With PW91, we obtain for ordered Mg0.5Zn0.5O (No. 156) (P3m1 ordered phase, 12% dissimilar pairs) (remark: doubtful: it includes the strain energy of another functional's geometry) an E − E(P3m1 order, 25% unlike pairs) of 1.383 meV atom⁻¹. With r²SCAN+D3(BJ), we obtain for Janus PtSSe (P3m1 ordered phase, 50% dissimilar pairs) (remark: doubtful: it includes the strain energy of another functional's geometry) an E − E(P3m1 order, 25% unlike pairs) of -4.940 meV atom⁻¹.